Simulation summary

| Crystal | Symmetry | Case | Theory | Remark | Result |
|---|---|---|---|---|---|
| niobium cobalt boride (NbCo4B2) | Cmmm | NSP calculation | DFT (PBEsol) | - | N(E) within ~0.2 eV of EF 1.256 states/eV per atom; energy difference ΔE relative to the calculation started from ferromagnetic (FM) order 11.07 meV per Co atom |
| InB4P4Sb | Imm2 | - | HSE06 hybrid DFT | doubtful: it includes the strain energy of another functional's geometry | E_f 0.0 eV per atom |
| titanium molybdenum germanide (Ti2MoGe6) | C222 | in the V2MoGe6 lattice | r2SCAN meta-GGA | - | N(E) within ~0.2 eV of EF 0.289 states/eV per atom; Voigt–Reuss–Hill shear modulus 131.0 GPa; Hill-averaged Young's modulus 316.3 GPa; polycrystalline Poisson's ratio ν (Hill average) 0.207; aggregate compressional wave velocity VP 6.699 km/s; aggregate shear-wave velocity VS 4.072 km/s |
| Co8NiIr | P3m1 | - | DFT (PBEsol) | - | density 10.98 g/cm³; average distance from each atom to its closest neighbor 2.429 Å; lattice constant a 2.519 Å; unit-cell parameter c 19.88 Å; ⟨d⟩ from the Ir site to its 12 NNs 2.555 Å |
| Fe6Si3N2 | R-3m | P = 6 GPa | r2SCAN meta-GGA | doubtful | N(E) within ~0.4 eV of EF 0.616 states/eV per atom; spin polarisation near the Fermi level -18.91 %; largest atomic spin magnetic moment 3.012 Bohr magnetons |
| Ru2MoCrN4 | P-6m2 | - | SevenNet-l3i5 (machine-learned potential) | - | softest optical mode frequency at q = 0 (negative if unstable) -67.23 1/cm |
| CClF3 | Cmc2_1 | - | r2SCAN+rVV10 | - | computed min. direct gap 7.141 eV |
| Nb10Sn7 | P-31m | on the lattice of Nb10Pb7 | TM | - | N(E) within ~0.4 eV of EF 0.655 states/eV per atom |
| magnesium lanthanum arsenide (Mg2LaAs2) | P-3m1 | biaxially strained by +4.5% in the (0001) plane, cell otherwise fixed | HSE06 hybrid DFT | - | N(E) within ~0.2 eV of EF 0.349 states/eV per atom |
| yttrium palladium copper silicide (YPd4Cu2Si) | R-3m | biaxially strained by -0.75% in the (0001) plane | v2-sregTM | - | computed bandgap 0.0 eV |
| bismuth aluminum chloride (BiAlCl6) | R-3 | - | r2SCAN meta-GGA | - | E_f -1.4 eV per atom |
| AuCu2InSn4 | P-3m1 | - | DFT (PBEsol) | - | softest optical mode frequency at q = 0 (negative if unstable) 48.47 1/cm |
| Ti-Mn-Ir-Sn compound TiMnIrSn | F-43m | - | HSE06 hybrid DFT | - | V/N 15 Å³ per atom |
| Ta-Pt compound TaPt3 | Pm-3m | biaxially strained by +1% in the (110) plane | LAK | - | computed bandgap 0.0 eV |
| B19 TiPd | - | -0.5% uniaxial deformation along [001] | MACE-MPA-0 (machine-learned potential) | - | ΔE vs. the undeformed cell 0.191 meV atom⁻¹; axial stress under uniaxial loading (tensile positive) -0.781 GPa |
| Rb2SeCl6 | Fm-3m | - | HSE06 hybrid DFT | - | computed bandgap 3.4 eV |
| Hf-Mn-Ni compound HfMn2Ni9 | P4/mmm | ε = +1.5% along [100], all other strain components zero | r2SCAN meta-GGA | - | magnetization M 0.9 μB/atom |
| Ti-Cu-Al compound TiCu3Al8 | C222 | P = 6 GPa | TM | - | N(E) within ~0.4 eV of EF 0.388 states/eV per atom |
| potassium titanium telluride (KTiTe2) | R3m | - | TM | - | V/N 29 Å³ per atom |
| barium lead iridium germanide (BaPbIrGe2) | I4mm | - | SevenNet-l3i5 (machine-learned potential) | - | B0 70 GPa |
| C4Cl2F6Te | C2/c | - | AM05 | doubtful: it includes the strain energy of another functional's geometry | E_f -0.8 eV per atom |
| lead hafnium zirconium oxide (Pb2Hf2ZrO8) | C2/m | P = 5 GPa | HSE06 hybrid DFT | - | computed min. direct gap 4.590 eV; median photon energy hν for optical transitions 8.577 eV |
| C10Br8N2 | P2_1/c | P = 3 GPa | rVV10 | - | V/N 18 Å³ per atom |
| W3Si5C8 | P3m1 | - | HSE06 hybrid DFT | - | computed bandgap 0.0 eV |